- calcite-type GaBO₃ (R3̄c, rhombohedral): hybrid DFT (HSE06) net moment 0.0 μB per atom